When the reaction ZnEt2 → C4H9Zn* + H* (by C-H scission; ZnEt2 = diethylzinc) on bare Mo(110) (1.12 nm² cell) is calculated with rev-vdW-DF2//r2SCAN+rVV10 (remark: not checked against measurements; other bonds change too), the reaction energy to the adsorbed products relative to the separated reactants (annealed surface) is -2.85 eV.
When the reaction [C2H3O2]* + Ru(tmm)(CO)3 → [C2H3O2]Ru(tmm)(CO)2* + CO (Ru(tmm)(CO)3 = tricarbonyl(trimethylenemethane)ruthenium) at a full inhibitor layer of acetic acid (bound by AcOH + OH* → C2H3O2* + H2O; 4.1 per nm²) on amorphous TiO2 with 4.1 OH/nm² (1.46 nm² supercell) is calculated with r2SCAN+rVV10 (remark: not checked against measurements; one patch of a glass that a learned potential made), the E(adsorbed products) − E(separated reactants) is 0.76 eV and the energy of the separated products relative to the separated reactants is 1.03 eV.
We ran optB88-vdW//rev-vdW-DF2 on Ru(CH2CHCHCH2)* + O* → Ru* + CH2CHCHCH2O* on Ru(10-15) (remark: this method puts whole depositions too far uphill) and found that its reaction energy with each species adsorbed separately is 1.01 eV.
When the reaction MoF6 → MoF5* + F* at a full inhibitor layer of pyridine (bound by pyridine → C5H4N* + ½ H2; 4.5 per nm²) on bare TiN(100) (1.78 nm² cell) is calculated with rev-vdW-DF2//r2SCAN+rVV10 (remark: not checked against measurements), the E(adsorbed products) − E(separated reactants) is -1.51 eV.
When the cyclo[CH(SiI)CHCHCHCH](a) → Cp(a) + SiI(a) step on a CoSi2(111) slab with Si termination is calculated with rev-vdW-DF2 (remark: not checked against measurements), the reaction energy with each species adsorbed separately is -0.01 eV.
We ran optB88-vdW//rev-vdW-DF2 on H2O(ads) → OH(ads) + H(ads) on Ni-terminated δ-Ni2Si(100) (axes b < a < c) (remark: not checked against measurements) and found that its reaction energy with each species adsorbed separately is -0.25 eV.
When the reaction cyclo[CCH2CH2CHCH(O)CH2CH2CH]* + O* → cyclo[CCCH2CH2CH(O)CHCH2CH2]* + OH* on Ir(211) is calculated with r2SCAN+rVV10//rev-vdW-DF2 (remark: not checked against measurements), the reaction energy with each species adsorbed separately is -0.45 eV.
We ran RPBE//r2SCAN+rVV10 on the reaction Ge2H6(g) → GeH3* + GeH3* (dissociative adsorption) at the two atoms of one dimer (bare Ge and bare Ge) on otherwise H-covered Ge(001)-2×1 (2.56 nm² cell) (remark: not checked against measurements; other bonds change too; the product isn't quite the equation's) and found that its reaction energy relative to the separated reactants is 0.23 eV.
When the reaction O-H* + Ru(chd)(CO)3 → O-Ru(CO)3(chd·H)* (Ru(chd)(CO)3 = tricarbonyl(1,3-cyclohexadiene)ruthenium) at a full inhibitor layer of acetic acid (bound by AcOH + OH* → C2H3O2* + H2O; 0.7 per nm²) on methylated amorphous SiO2 with 2.8 Si-CH3/nm² and 1.4 OH/nm² (model of SiOCH) (1.45 nm² supercell) is calculated with r2SCAN+rVV10 (remark: not checked against measurements; one patch of a glass that a learned potential made; the slab may have a lower form), the E(adsorbed products) − E(separated reactants) is 1.86 eV.
We ran optB88-vdW//rev-vdW-DF2 on the reaction NH* → H* + N* on Si-terminated hexagonal MoSi2(10-11) (remark: not checked against measurements) and found that its reaction energy with each species adsorbed separately is 0.51 eV.
When the reaction SiCl3F* → SiCl3* + F* on Si-terminated TaSi2(10-12) is calculated with r2SCAN+rVV10//rev-vdW-DF2 (remark: not checked against measurements), the reaction energy with each species adsorbed separately is -0.35 eV.
When the decomposition of chemisorbed or physisorbed CCN to surface-bound C2 and N on Al/Ni-terminated NiAl(110) is calculated with optB88-vdW//rev-vdW-DF2 (remark: not checked against measurements), the reaction energy with each species adsorbed separately is -0.30 eV.
When the reaction O-H* + SiMe3(OEt) → O-SiMe3* + EtOH (first ligand exchange) on hydroxylated monoclinic HfO2(-111), with 2.3 terminal OH and 2.3 bridging OH per nm² (1.31 nm² cell) is calculated with rev-vdW-DF2//r2SCAN+rVV10 (remark: not checked against measurements; other bonds change too), the overall reaction energy, from separated reactants to separated products is -0.20 eV, the reaction energy to the adsorbed product state, referenced to the separated reactants, before desorption is -0.97 eV and the product desorption energy is 0.77 eV.
We ran rev-vdW-DF2 on the reaction CH3C(CH)(CH3)NH2* → CH3C(C)(CH3)NH2* + H* on Rh(111) (remark: not checked against measurements) and found that its reaction energy with each species adsorbed separately is -0.30 eV.
We ran rev-vdW-DF2 on the reaction CHCCCHCHC* → CHCHCCCH* + C* on Ni/Si-terminated NiSi(111) (remark: not checked against measurements; the surface itself rearranges) and found that its reaction energy with each species adsorbed separately is 0.08 eV.
We ran r2SCAN on r2SCAN+rVV10 geometries on the reaction Si-CH3 + HF → Si-F + CH4 of one molecule with one Si-CH3 bond in Si27C18O45H54 supercell representing low-k OSG (SiCOH) with 2 terminal methyls per 3 Si (representative scissile bond of 1.84 Å, attacked Si center bearing 3 O and 1 C, departing C bearing 3 H and 1 Si, angled 110°, 111° and 111° from that bond) (remark: the same calculation in r2SCAN+rVV10 missed its lab check on reaction energies; the glass is a bond-switching model) and found that its ΔE_r (free gas + empty glass → reacted glass + free gaseous byproduct, < 0 if favorable) is -1.60 eV.
When the reaction CH3C(O)NCH2* + O* → CH3C(O)NCH* + OH* on Ni(111) is calculated with optB88-vdW//rev-vdW-DF2 (remark: not checked against measurements), the reaction energy with each species adsorbed separately is 0.34 eV.
When TaI_ads → Ta_ads + I_ads on Al3Ta(110), Al-terminated is calculated with RPBE//rev-vdW-DF2 (remark: this method puts whole depositions too far uphill), the reaction energy with each species adsorbed separately is 0.63 eV.
We ran HSE06-D3(BJ)//r2SCAN+rVV10 on the reaction N-H* + HfI4 → N-HfI3* + HI (first ligand exchange) on beta-Si3N4 (0001) surface, 6.0 NH2/nm² + 6.0 NH/nm² (1.50 nm² surface cell) (remark: not checked against measurements) and found that its overall reaction energy, from separated reactants to separated products is -0.70 eV, its reaction energy at the most stable site found, from separated reactants to separated products is -1.54 eV, its reaction energy to the adsorbed product state, referenced to the separated reactants, before desorption is -1.53 eV and its product desorption energy is 0.83 eV.
We ran r2SCAN+rVV10 on the reaction Si-H* + Ru(PhEt)(Et-chd) → Si-Ru(PhEt)(Et-chd·H)* (Ru(PhEt)(Et-chd) = (1-ethyl-1,4-cyclohexadiene)(ethylbenzene)ruthenium) on Si(100)-(2×1), with one H on each dimer atom (1.18 nm² cell) (remark: not checked against measurements) and found that its reaction energy to the adsorbed products relative to the separated reactants (annealed surface) is -0.88 eV.
We ran optB88-vdW//rev-vdW-DF2 on the reaction Ru(cyclo[CH2CHCHCHCHCH])* → Ru* + cyclo[CH2CHCHCHCHCH]* on Ru/Si-terminated CsCl-type RuSi(110) (remark: this method puts whole depositions too far uphill) and found that its reaction energy with each species adsorbed separately is 1.13 eV.
When the reaction CH3CO* → CH2CO* + H* on Co(0001) is calculated with r2SCAN+rVV10//rev-vdW-DF2 (remark: not checked against measurements), the reaction energy with each species adsorbed separately is 0.20 eV.
We ran optB88-vdW//rev-vdW-DF2 on the decomposition of adsorbed Mo(NH3)(CO) to adsorbed Mo(CO) and NH3 over the Mo/N-terminated (001) surface of β-Mo2N (remark: this method puts whole depositions too far uphill; the program warned about an electronic state) and found that its reaction energy with each species adsorbed separately is 0.16 eV.
When the reaction Hf(NMe2)4 → Hf(NMe2)3* + NMe2* (Hf(NMe2)4 = tetrakis(dimethylamido)hafnium) at a full inhibitor layer of acetic acid (bound by AcOH + OH* → C2H3O2* + H2O; 4.1 per nm²), less one molecule per cell, on amorphous MoO3 surface bearing 4.1 OH groups per square nanometer, a model of the native oxide on Mo metal (1.46 nm² supercell) is calculated with r2SCAN+rVV10 (remark: not checked against measurements; a structure isn't fully relaxed; one patch of a glass that a learned potential made; other bonds change too; the reference layer relaxed to a lower form), the E(adsorbed products) − E(separated reactants) is -1.87 eV.
When the reaction MoCp2H2 → C10H11Mo* + H* (by C-H scission; MoCp2H2 = bis(cyclopentadienyl)dihydridomolybdenum) at a full inhibitor layer of (dimethylamino)trimethylsilane (bound by SiMe3(NMe2) → SiC5H14N* + ½ H2; 2.0 per nm²) on bare W(110) (1.48 nm² cell) is calculated with optB88-vdW//r2SCAN+rVV10 (remark: not checked against measurements; other bonds change too; the inhibitors move aside, over an unknown barrier), the E(adsorbed products) − E(separated reactants) is -2.65 eV.
When the fragmentation of adsorbed Al(CH3)ClF into AlClF and CH3 adspecies on Al-terminated Al3Ti(110) is calculated with RPBE//rev-vdW-DF2 (remark: this method puts whole depositions too far uphill), the reaction energy with each species adsorbed separately is 0.34 eV.
When the reaction CH3CCHCCH2* → CH2CCHCCH2* + H* on Al/Rh-terminated RhAl(110) is calculated with RPBE//rev-vdW-DF2 (remark: not checked against measurements), the reaction energy with each species adsorbed separately is -0.01 eV.
We ran RPBE//r2SCAN+rVV10 on the ligand transfer F* + BCl3 → Cl* + BFCl2, which hands Cl to a top Al atom (originally bonded to 5 F) on fivefold-coordinated site on the α-AlF3 (01-12) surface (1.92 nm² surface cell) (remark: not checked against measurements; the ligand ends on another atom) and found that its net reaction energy including product desorption, relative to the separated reactants is -0.12 eV and its E_des of the gaseous product is -0.75 eV.
We ran r2SCAN+rVV10//rev-vdW-DF2 on the decomposition of chemisorbed or physisorbed CH3N(CH3)CH2CN(CH2)CH3 to surface-bound CH3N(CH3)CH2CN(CH)CH3 and H on Al/Co-terminated CoAl(110) (remark: not checked against measurements; the slab's lower magnetic state isn't used) and found that its reaction energy with each species adsorbed separately is -0.46 eV.
When the reaction Hf(NMe2)4 → C8H23HfN4* + H* (by C-H scission; Hf(NMe2)4 = tetrakis(dimethylamido)hafnium) on bare Pt(111) (1.07 nm² cell) is calculated with r2SCAN+rVV10 (remark: not checked against measurements; its electronic state is in doubt), the E(adsorbed products) − E(separated reactants) is -3.95 eV.
When the reaction Si-CH3 + H2O → Si-OH + CH4 of one molecule with one Si-CH3 bond in organosilicate glass (SiCOH) with one methyl group to each Si (modelled as Si22C22O33H66) (at one 1.84 Å bond picked as typical, with the attacked Si bonded to 3 O and 1 C, and the leaving C to 3 H and 1 Si at angles of 109°, 112° and 112° to the bond) is calculated with rev-vdW-DF2 on r2SCAN+rVV10 geometries (remark: the same calculation in r2SCAN+rVV10 missed its lab check on reaction energies; the glass is a bond-switching model), the ΔE_r (free gas + empty glass → reacted glass + free gaseous byproduct, < 0 if favorable) is -1.10 eV.
We ran optB88-vdW//rev-vdW-DF2 on CC(O)C(O)O* dissociation into CCO* and CO2* on Cu(111) (remark: not checked against measurements) and found that its reaction energy with each species adsorbed separately is -1.60 eV.